{"formula": "first-order saddle point on the gas-phase ligand-exchange pathway from NbF5 + SiH(CH3)3 to NbHF4 + SiF(CH3)3", "case": "singlet path", "xc": "ωB97X-D3(BJ)", "length of the breaking Nb–F bond [Å]": 2.06, "Nb–F Mayer BO (bond being broken)": 0.43, "length of the breaking Si–H bond [Å]": 1.76, "Si–H Mayer BO (bond being broken)": 0.33, "Nb···H separation in the nascent bond [Å]": 1.83, "BO_Mayer(Nb–H) of the forming bond": 0.60}
{"formula": "transition state for the gas-phase abstraction reaction NbF5 + SiCl3 → NbF4 + SiCl3F", "case": "doublet path", "xc": "ωB97X-D3(BJ)", "length of the breaking Nb–F bond [Å]": 1.96, "Nb–F Mayer BO (bond being broken)": 0.68, "Si···F separation in the nascent bond [Å]": 2.41, "BO_Mayer(Si–F) of the forming bond": 0.17}
{"formula": "gaseous NbF4", "xc": "PBE0-D3(BJ)", "r(Nb-F) between the central atom and the ligand [Å]": 1.856, "intrinsic atomic orbital charge on the central Nb [e]": 1.89, "central-atom Nb charge from Bader charge analysis [e]": 2.62}
{"formula": "the transition state of the gas-phase silylation NbF5 + SiHCl3 → Nb(SiCl3)F4 + HF", "case": "singlet path", "xc": "ωB97X-D3(BJ)", "length of the breaking Nb–F bond [Å]": 2.19, "Nb–F Mayer BO (bond being broken)": 0.40, "length of the breaking H–Si bond [Å]": 1.86, "H–Si Mayer BO (bond being broken)": 0.31, "Nb···Si separation in the nascent bond [Å]": 2.81, "BO_Mayer(Nb–Si) of the forming bond": 0.54}
{"formula": "gaseous NbFCl3", "case": "name: trichlorofluoroniobium", "xc": "ωB97X-D3(BJ)", "Nb–F distance [Å]": 1.847, "Nb–Cl distance (center to ligand) [Å]": 2.270, "smallest Cl–Nb–Cl valence angle [degrees]": 105, "widest Cl–Nb–Cl angle [degrees]": 112, "θ_min(Cl–Nb–F) [degrees]": 105, "maximum Cl-Nb-F angle [degrees]": 124}
{"formula": "gaseous NbF2Cl3⁺", "case": "doublet, cation of: trichlorodifluoroniobium", "xc": "ωB97X-D3(BJ)", "Nb–F distance (center to ligand) [Å]": 1.803, "minimum Nb–Cl distance between central atom and ligand [Å]": 2.178, "longest centre–ligand distance r_max(Nb–Cl) [Å]": 2.381, "smallest Cl–Nb–Cl valence angle [degrees]": 64, "widest Cl–Nb–Cl angle [degrees]": 107, "θ_min(Cl–Nb–F) [degrees]": 88}
{"formula": "gaseous NbF4(NHMe)⁺", "case": "doublet, cation of: tetrafluoro(methylamido)niobium", "xc": "ωB97X-D3(BJ)", "remark": "the ion is at best metastable", "Nb–F distance (center to ligand) [Å]": 1.812, "Nb–N distance [Å]": 2.266, "smallest F–Nb–F valence angle [degrees]": 97, "widest F–Nb–F angle [degrees]": 120, "θ_min(F–Nb–N) [degrees]": 81, "maximum F-Nb-N angle [degrees]": 178}
{"formula": "reactant-side complex in the gas-phase protolytic ligand exchange NbF5 + HN(CH3)2 → Nb(N(CH3)2)F4 + HF", "case": "singlet", "xc": "ωB97X-D3(BJ)", "niobium–fluorine distance for the bond that the reaction cleaves [Å]": 1.88, "Mayer bond index of the Nb-F bond that the reaction cleaves": 0.90, "hydrogen–nitrogen distance for the bond that the reaction cleaves [Å]": 1.02, "Mayer bond index of the H-N bond that the reaction cleaves": 0.94, "distance between the Nb and N atoms that become bonded in the reaction [Å]": 2.33, "bond order (Mayer) of the Nb–N bond formed on going from reactants to products": 0.41}
{"formula": "product adduct in the gas-phase ligand-exchange reaction of NbF5 with TiCl4 to give NbClF4 and TiCl3F", "case": "singlet", "xc": "ωB97X-D3(BJ)", "niobium–fluorine distance for the bond that the reaction cleaves [Å]": 2.13, "Mayer bond index of the Nb-F bond that the reaction cleaves": 0.31, "titanium–chlorine distance for the bond that the reaction cleaves [Å]": 4.94, "Mayer bond index of the Ti-Cl bond that the reaction cleaves": 0.00, "distance between the Nb and Cl atoms that become bonded in the reaction [Å]": 2.25, "bond order (Mayer) of the Nb–Cl bond formed on going from reactants to products": 1.17}
{"formula": "the transition state of the gas-phase protolysis NbF5 + CH3OH → Nb(CH3O)F4 + HF", "case": "singlet path", "xc": "ωB97X-D3(BJ)", "length of the breaking Nb–F bond [Å]": 2.21, "Nb–F Mayer BO (bond being broken)": 0.40, "length of the breaking H–O bond [Å]": 1.31, "H–O Mayer BO (bond being broken)": 0.34, "Nb···O separation in the nascent bond [Å]": 2.01, "BO_Mayer(Nb–O) of the forming bond": 0.70}
{"formula": "reactant complex (RC) of the protolysis NbF5(g) + CH3OH(g) → Nb(CH3O)F4(g) + HF(g)", "case": "singlet", "xc": "ωB97X-D3(BJ)", "niobium–fluorine distance for the bond that the reaction cleaves [Å]": 1.88, "Mayer bond index of the Nb-F bond that the reaction cleaves": 0.88, "hydrogen–oxygen distance for the bond that the reaction cleaves [Å]": 0.97, "Mayer bond index of the H-O bond that the reaction cleaves": 0.94, "distance between the Nb and O atoms that become bonded in the reaction [Å]": 2.26, "bond order (Mayer) of the Nb–O bond formed on going from reactants to products": 0.32}
{"formula": "first-order saddle point on the gas-phase ligand-exchange pathway from NbF5 + AlH3 to NbHF4 + AlH2F", "case": "singlet path, step 2 of 2", "xc": "ωB97X-D3(BJ)", "niobium–fluorine distance for the bond that the reaction cleaves [Å]": 2.18, "Mayer bond index of the Nb-F bond that the reaction cleaves": 0.31, "aluminum–hydrogen distance for the bond that the reaction cleaves [Å]": 2.01, "Mayer bond index of the Al-H bond that the reaction cleaves": 0.18, "distance between the Nb and H atoms that become bonded in the reaction [Å]": 1.80, "bond order (Mayer) of the Nb–H bond formed on going from reactants to products": 0.78}
{"formula": "the gas-phase ligand exchange NbF5 + Al(N(CH3)2)3 → Nb(N(CH3)2)F4 + Al(N(CH3)2)2F", "xc": "ωB97X-D3(BJ)", "reacting Nb-F bond length in reactant 1 [Å]": 1.87, "first-reactant Mayer bond order for the Nb–F bond that undergoes reaction": 0.93, "Hirshfeld charge of Nb in the first reactant [e]": 1.16, "d(Al–N) of the reacting bond in the second reactant [Å]": 1.78, "Mayer bond order of the second reactant's reacting aluminum–nitrogen bond": 1.11, "charge on the aluminum centre in the second reactant by Hirshfeld partitioning [e]": 0.58}
{"formula": "homogeneous gas reaction in which NbF5 and BH3 swap ligands to yield NbHF4 and BH2F", "xc": "ωB97X-D3(BJ)", "reacting Nb-F bond length in reactant 1 [Å]": 1.87, "first-reactant Mayer bond order for the Nb–F bond that undergoes reaction": 0.93, "Hirshfeld charge of Nb in the first reactant [e]": 1.16, "d(B–H) of the reacting bond in the second reactant [Å]": 1.20, "Mayer bond order of the second reactant's reacting boron–hydrogen bond": 0.98, "charge on the boron centre in the second reactant by Hirshfeld partitioning [e]": 0.18}